Calculated properties

r2SCAN run on tetragonal ScZr2AuN [P4/mmm], 197Au Mössbauer spectrum finished: quadrupole splitting (Au) = -0.58 mm/s, field gradient Vzz (Au) = -5.45 ×10²¹ V/m², field gradient's asymmetry (Au) = 0.00
r2SCAN run on monoclinic Mn3FeCr8O16 [Cm] finished: Curie Weiss temperature = -257 K
r2SCAN run on ZrNb(PO4)3 [R3c], at 300 K finished: lattice thermal conductivity = 1.6 W/(m K), isotopically pure lattice thermal conductivity = 1.6 W/(m K), lattice thermal conductivity in 100 nm grains = 1.5 W/(m K), lattice thermal diffusivity = 0.89 mm²/s, heat capacity weighted anharmonic linewidth percent of frequency = 3.5
r2SCAN run on glassy Fe70B18P7Ta5 (remark: a learned potential made the glass; the density missed its lab check) finished: Young's modulus = 164.340 GPa, mean coordination by solid-angle shells = 12.075, mean bond length by solid-angle shells = 2.499 Å
r2SCAN+U run on Mg1.75Ni0.25GeO4 [Fd-3m], random alloy finished: net spin moment = 0.00 μB/atom
HSE06 run on Ti2Ni2GaSb [I-42d], C on Sb's site (remark: further charges may be stable) finished: transition level above valence band (+1/-1) = 0.15 eV, transition level below conduction band (+1/-1) = 0.56 eV
r2SCAN run on BaMgAuGa2 [Imm2], 197Au Mössbauer spectrum finished: quadrupole splitting (Au) = 2.36 mm/s, field gradient Vzz (Au) = 22.1 ×10²¹ V/m², field gradient's asymmetry (Au) = 0.16
r2SCAN run on Ba2PtAu3Ga4 [P-4m2] finished: field gradient's asymmetry (Ba) = 0.23, field gradient Vzz (Pt) = 18.5 ×10²¹ V/m², field gradient's asymmetry (Pt) = 0.00
r2SCAN shifted to the HSE06 gap run on Li3ScTi2S6 [P-1] finished: refractive index at 589 nm = 1.53
vdW-DF3-opt2 run on cubic pyrochlore Cd2Re2O7 finished: spin moment of Re = 0.00 μB
r2SCAN run on rhombohedral BaNiRh2 [R3m] finished: energy above hull = 52 meV/atom
r2SCAN run on hexagonal VCoIr [P63/mmc] finished: field gradient Vzz (Ir) = -15.1 ×10²¹ V/m², field gradient's asymmetry (Ir) = 0.00, quadrupole coupling size (Ir) = 297 MHz, highest NQR line (Ir) = 149 MHz
r2SCAN with HSE06 band edges run on La3Mo4O16F [P-1], Nb on Mo's site, site 2i at 0.31 0.09 0.01, in the growth that favours it most (remark: further charges may be stable) finished: formation energy with Fermi level in mid gap = 1.12 eV
r2SCAN+rVV10 run on monoclinic MgHgSe2 [Cm] finished: rms displacement at 298 K (Se, a) = 0.121 Å, rms displacement at 298 K (Se, b) = 0.112 Å, rms displacement at 298 K (Se, c) = 0.127 Å
r2SCAN run on monoclinic Ag2IrO4 [C2/m], 193Ir Mössbauer spectrum finished: quadrupole splitting (Ir) = -1.62 mm/s, field gradient Vzz (Ir) = -10.1 ×10²¹ V/m², field gradient's asymmetry (Ir) = 0.51
HSE06 run on cubic Ga4As3N [P-43m], As 3d5/2 core level finished: binding energy from the Fermi level = 39.83 eV
r2SCAN shifted to the HSE06 gap run on Ag3BiF7 [Cm] finished: refractive index at 589 nm = 1.38
r2SCAN run on SrMn2AsN2 [P-1] finished: magnetic moment = 0.00 μB per atom
r2SCAN run on trigonal La2Au6In [P-3m1] finished: quadrupole coupling size (Au) = 104 MHz, highest NQR line (Au) = 52.2 MHz
r2SCAN+rVV10 run on triclinic C12H18ClIrO [P-1] finished: field gradient Vzz (Ir) = 28.8 ×10²¹ V/m², field gradient's asymmetry (Ir) = 0.58, quadrupole coupling size (Ir) = 568 MHz, highest NQR line (Ir) = 300 MHz, field gradient Vzz (O) = -1.02 ×10²¹ V/m², field gradient's asymmetry (O) = 0.13
r2SCAN with HSE06 band edges run on cubic Bi3Al5O12 [Ia-3d], substitutional Sn on the Bi site (Sn_Bi) finished: emission width at 300 K (hole capture at charge -1) = 0.65 eV
r2SCAN run on orthorhombic MnCuAu2 [Pmmn], 197Au Mössbauer spectrum finished: quadrupole splitting (Au) = -0.50 mm/s, field gradient Vzz (Au) = -4.75 ×10²¹ V/m², field gradient's asymmetry (Au) = 0.08
r2SCAN run on CeZnSi [P-6m2] finished: states at the Fermi level = 0.83 per eV per atom
r2SCAN with spin–orbit coupling run on trigonal Sr3Fe2TeO9 [P-3c1] finished: magnetic anisotropy constant = 0.028 MJ/m³, magnetic anisotropy energy = 0.016 meV per magnetic atom
r2SCAN run on monoclinic Cd2Si2As3P [C2] finished: rms displacement along one axis at 298 K (Cd) = 0.118 Å, rms displacement along one axis at 298 K (Si) = 0.087 Å, rms displacement along one axis at 298 K (As) = 0.092 Å, rms displacement along one axis at 298 K (P) = 0.091 Å
r2SCAN run on hexagonal ScHfAu2Ga2 [P-6m2] finished: field gradient Vzz (Au) = 22.8 ×10²¹ V/m², field gradient's asymmetry (Au) = 0.00, quadrupole coupling size (Au) = 302 MHz, highest NQR line (Au) = 151 MHz
r2SCAN run on orthorhombic Zr2Co2Si [Cmmm] finished: magnon bandwidth = 838 meV, fastest magnon speed = 160 km/s, slowest magnon speed = 78 km/s
r2SCAN with spin–orbit coupling run on MnTiS4 [P2/m] finished: magnetic anisotropy constant = 0.031 MJ/m³, magnetic anisotropy energy = 0.022 meV per magnetic atom
r2SCAN run on trigonal BaMnIrO6 [P312], 193Ir Mössbauer spectrum finished: quadrupole splitting (Ir) = 1.56 mm/s, field gradient Vzz (Ir) = 10.1 ×10²¹ V/m², field gradient's asymmetry (Ir) = 0.00
r2SCAN+rVV10 run on 1L-HgI2/1L-GeBi2Te4 finished: interface dipole = 0.027 eV
r2SCAN with HSE06 band edges run on beta-bismuth niobate, substitutional Ti on the Nb site (Ti_Nb), site 2i at 0.26 0.67 0.18, in the growth that favours it most finished: formation energy with Fermi level in mid gap = 0.03 eV
r2SCAN run on cubic neptunium nitride [Fm-3m] finished: volume = 15.5 Å³ per atom